First-principles data

optB88-vdW predicts that NaAlP2Se3S3 (space group P1) has a m$_e$* of 0.36 m0.

GGA-PBEsol predicts that CsK$_2$I$_3$ (space group P$\bar{3}$m1) has a m$_e$* of 0.33 m0.

DFT-LDA predicts that YAgSn$_2$S$_4$ (space group P2/m) (remark: doubtful: the gap is so narrow that the bands may be inverted) has a m$_e$* of 0.61 m0.

LAK predicts that CrCdInF6 (space group P312) has a m$_e$* of 1.50 m0.

GGA-PBEsol predicts that Sr2LaBiO6 (space group R-3) has a m$_e$* of 0.69 m0.

PBEsol+D3(BJ)-ATM predicts that CaCdNH (space group P6$_3$mc) has a m$_e$* of 0.23 m0.

MVS gives MgCdZn4Se4STe (space group P1) a m$_e$* of 0.20 m0.

GGA-PBEsol predicts that TiSn$_3$C$_4$ (space group P3m1) (remark: doubtful) has a m$_e$* of 0.71 m0.

HSE06 hybrid DFT predicts that LiAgTa$_2$O$_6$ (space group R3) has a m$_e$* of 0.91 m0.

GGA-PBEsol gives Cs$_5$HBr$_3$F (space group Cm) a m$_e$* of 1.08 m0.

r2SCAN+D3(BJ)-ATM gives Ca2CdWO6 (space group R3) a m$_e$* of 1.33 m0.

GGA-PBEsol gives MgZn$_4$SSe$_4$ (space group R3m) a m$_e$* of 0.12 m0.

DFT-LDA predicts that silver aluminum telluride (space group P$\bar{4}$m2) has a m$_e$* of 0.09 m0.

GGA-PBEsol predicts that yttrium fluoroselenide (space group P4/nmm) has a m$_e$* of 0.66 m0.

MS2 predicts that PbZnSe$_2$ (space group I$\bar{4}$2d) has a m$_e$* of 0.34 m0.

PBEsol+D3(BJ) gives cubic perovskite CsHgF3 (space group Pm-3m) (-2.4% biaxial strain in the (111) plane) a m$_e$* of 0.33 m0.

GGA-PBEsol predicts that K2Nb3O9Rb (space group P3m1) has a m$_e$* of 0.71 m0.

r2SCAN meta-GGA predicts that Zn$_5$S$_4$Se (space group I$\bar{4}$) has a m$_e$* of 0.18 m0.

PBEsol+SOC gives FrCsAgScCl$_6$ (space group F$\bar{4}$3m) (remark: doubtful) a m$_e$* of 6.25 m0.

r2SCAN meta-GGA predicts that BaCa$_2$PSb (space group P4mm) has a m$_e$* of 0.50 m0.

N12 gives Rb$_2$KTlBr$_4$ (space group P2/m) a m$_e$* of 0.60 m0.

rev-vdW-DF2 gives Ge5SSe2Te2 (space group I4mm) a m$_e$* of 0.21 m0.

GGA-PBEsol gives MgZn$_2$Se$_3$ (space group P$\bar{4}$m2) a m$_e$* of 0.12 m0.

r2SCAN+SOC gives InAl$_2$As$_2$Sb (space group Cm) a m$_e$* of 0.10 m0.